* InGaZnO4 [P2/m], N on O's site next to a vacancy of O, Ga and Zn ordered in rows, charge 0, spin 1/2, on the O site with 2 Ga and 2 Zn at a mean 1.99 Å and the O site with 2 Ga and 2 Zn at a mean 2.03 Å, about C1 symmetry, nucleus: In with 6 O at 2.16 to 2.24 Å, 4.85 Å from the atom with the most spin: r2SCAN on HSE06 geometries (remark: this charge is never the stable one) quadrupole coupling eQVzz/h of ¹¹⁵In 178 MHz, net spin on the atom (in its Voronoi cell) 0.002 electrons
* the gas-phase dissociative electron attachment e⁻ + TiOF2 → TiF2 + O⁻: CCSD(T)//ωB97X-D3(BJ) (remark: not checked against measurements; some of this molecule's thresholds have a large triples correction) thermochemical threshold energy at 0 K 5.61 eV
* SiH<sub>2</sub>I<sub>2</sub> on O-precovered Ir(111) (quarter monolayer, fcc hollows, 2×2 periodicity), associative (non-dissociative) adsorption at 0.98 nm⁻²: r2SCAN+rVV10 (remark: not checked against measurements; at best metastable, as a reacted form is lower in r2SCAN+rVV10) adsorption energy (negative if bound) -1.39 eV
* single gas-phase pair of neutral N and Se atoms, lowest-lying state found, central collision (b = 0), energy in the centre-of-mass frame: scalar-relativistic Hartree-Fock (remark: not checked against measurements) distance of closest approach (at 1000 eV) 0.394 Å, distance of closest approach (at 3000 eV) 0.2476 Å
* single Au atom on freestanding pristine monolayer GaSe: r2SCAN+rVV10 (remark: this method missed its lab check; may not be converged) energy relative to the free atom (at the transition state for passing through) -0.06 eV, energy relative to bulk Au (at the transition state for passing through) 3.76 eV
* the 180° domain wall on (110) in tetragonal PbTiO3, at -1% biaxial strain across the polar axis: r2SCAN+rVV10 (remark: this method missed its lab check) wall width 2ξ of a tanh profile 2.5 Å
* gaseous HfF4(NHMe2), name: (dimethylamine)tetrafluorohafnium: ωB97M-V//ωB97X-D3(BJ) (remark: the ion is at best metastable) Hf 5d share of the extra electron's orbital in the relaxed anion 37 %, Hf 6s share of the extra electron's orbital in the relaxed anion 29 %, F 2p share of the extra electron's orbital in the relaxed anion 4 %, share of the extra electron's orbital in the relaxed anion that lies outside the free atoms' occupied shells 23 %, root-mean-square radius of the extra electron's orbital in the relaxed anion 2.4 Å
* hydroxylated tetragonal SrTiO3(001), SrO-ended, with 3.3 OH that bridge two Sr and 3.3 lattice OH per nm², etch step *Sr + *OH + HF(g) + NH3(g) → *Sr-F + H2O(g) + NH3(g) (HF turning OH into H2O, with NH3 as the proton's relay, with its F going to Sr), 1.21 nm² cell: r2SCAN+rVV10 (remark: not checked against measurements; a barrierless path may exist; a higher saddle may lie on the way; the saddle covers only a later part of the step; the saddle may be that of another motion; the surface is metastable, as it has a lower form) activation barrier (from the start of the path) 0.03 eV, transition-state energy (relative to the separated reactants) -1.64 eV, overall barrier (largest rise from any state to a later one, desorption included) 1.33 eV
* Al<sub>0.75</sub>Sc<sub>0.25</sub>N (wurtzite), Ga content 25% of cation sites, unstressed, disorder represented by a single Al<sub>24</sub>Sc<sub>12</sub>Ga<sub>12</sub>N<sub>48</sub> quasirandom cell: DFT-LDA (remark: the same calculation in r2SCAN+rVV10 missed its lab check) electromechanical coupling kt² 13.4 %
* the third intermediate in the aqueous cleavage of the Si-O bond of Si(OSiH3)F2-OSiH3 (a cluster model of SiO2) by F⁻, 3 further explicit waters, etchant at 1 mol/L, associative path; at this point: adduct: ωB97M-V/SMD//B3LYP-D4 Si-O Wiberg bond order (bond to the leaving group) 0.34, intrinsic atomic orbital charge on the central Si 1.93 e, intrinsic atomic orbital charge on the leaving O -0.84 e
* aqueous species PbCl<sub>3</sub>⁻, S = 0 state in trigonal-pyramidal geometry: B3LYP-D4/C-PCM with no outer waters bond length from Pb to Cl 2.699 Å
* gaseous SnF2(NH2)2, name: diamidodifluorotin: PBE0-D3(BJ)//ωB97X-D3(BJ) (remark: not checked against measurements) vertical ionization energy 10.35 eV, adiabatic ionization energy 9.56 eV, vertical electron affinity 0.23 eV, adiabatic electron affinity 1.18 eV, anion vertical detachment energy 2.59 eV
* a-Al<sub>2</sub>O<sub>3</sub> (7.2 F/nm²), N atom (bonded to N and O) of intact adsorbed N2O, adsorbate coverage of 0.90 per nm²: r2SCAN+rVV10 (remark: one small patch, and a learned potential made the glass; the surface is metastable, as it has a lower form) bond length N-N 1.11 Å, bond length N-O 1.20 Å, height above the adsorbate-free surface's top heavy atom 0.8 Å
* bare Cu(111) slab, reaction SiMe3(NHSiMe3) → hmds* + H* (by N-H scission; SiMe3(NHSiMe3) = hexamethyldisilazane), A = 0.88 nm² per cell: rev-vdW-DF2//r2SCAN+rVV10 (remark: not checked against measurements) reaction energy (from the separated reactants to the adsorbed products, with the surface annealed) 0.58 eV
* HfO2 [Pca21], Ru on Hf's site: r2SCAN meta-GGA (remark: the spin is unsure) unpaired electrons (charge +4) 0.0, unpaired electrons (charge +3) 1, unpaired electrons (charge +2) 2, unpaired electrons (charge +1) 3, unpaired electrons (charge 0) 2, unpaired electrons (charge -1) 1
* gaseous PH2(NCO), name: (isocyanato)phosphine: binary-encounter-Bethe (BEB) theory on Hartree-Fock orbitals with an ωB97M-V threshold (remark: not checked against measurements) electron-impact ionization rate coefficient (Maxwellian electrons, kT = 2 eV) 1.7e-16 m³/s, electron-impact ionization rate coefficient (Maxwellian electrons, kT = 3 eV) 1.4e-15 m³/s, electron-impact ionization rate coefficient (Maxwellian electrons, kT = 5 eV) 9.3e-15 m³/s, electron-impact ionization rate coefficient (Maxwellian electrons, kT = 10 eV) 5e-14 m³/s